{"compound": "gaseous ZnH(OSiMe3)⁻", "system": "doublet, anion of: hydrido(trimethylsiloxo)zinc", "method": "ωB97X-D3(BJ)", "zero-point energy [eV]": 3.246}
{"compound": "gaseous SbH2(SMe)⁺", "system": "doublet, cation of: dihydrido(methanethiolato)antimony", "method": "ωB97X-D3(BJ)", "zero-point energy [eV]": 1.418, "lowest harmonic wavenumber [cm-1]": 68, "highest harmonic wavenumber [cm-1]": 3197}
{"compound": "gaseous Ir(OMe)3⁻", "system": "doublet, anion of: trimethoxoiridium", "method": "ωB97X-D3(BJ)", "zero-point energy [eV]": 3.371}
{"compound": "gaseous ReO(NH2)", "system": "name: amidooxorhenium", "method": "ωB97X-D3(BJ)", "zero-point energy [eV]": 0.749, "lowest harmonic wavenumber [cm-1]": 191, "highest harmonic wavenumber [cm-1]": 3676}
{"compound": "gaseous Nb(NH2)", "system": "name: amidoniobium", "method": "ωB97X-D3(BJ)", "zero-point energy [eV]": 0.646}
{"compound": "gaseous AlCl(OSiH3)", "system": "name: chloro(siloxo)aluminium", "method": "ωB97X-D3(BJ)", "zero-point energy [eV]": 0.847, "highest harmonic wavenumber [cm-1]": 2254}
{"compound": "gaseous iBu⁺", "system": "singlet, rearranged, cation of: isobutyl radical", "method": "ωB97X-D3(BJ)", "zero-point energy [eV]": 3.196}
{"compound": "gaseous AlH(OH)2⁻", "system": "doublet, anion of: hydridodihydroxoaluminium", "method": "ωB97X-D3(BJ)", "remark": "the ion is at best metastable", "zero-point energy [eV]": 0.878, "lowest harmonic wavenumber [cm-1]": 128, "highest harmonic wavenumber [cm-1]": 3930}
{"compound": "gaseous Ir(MeCp)⁺", "system": "doublet, cation of: (methylcyclopentadienyl)iridium", "method": "ωB97X-D3(BJ)", "zero-point energy [eV]": 3.034}
{"compound": "gaseous InF3(NCMe)⁻", "system": "doublet, in loosely held pieces, anion of: (acetonitrile)trifluoroindium", "method": "ωB97X-D3(BJ)", "zero-point energy [eV]": 1.393}
{"compound": "gaseous V(SiH3)3⁻", "system": "quartet, anion of: tris(silyl)vanadium", "method": "ωB97X-D3(BJ)", "zero-point energy [eV]": 1.891}
{"compound": "gaseous GeF4(NHMe2)", "system": "name: (dimethylamine)tetrafluorogermanium", "method": "ωB97X-D3(BJ)", "zero-point energy [eV]": 2.919}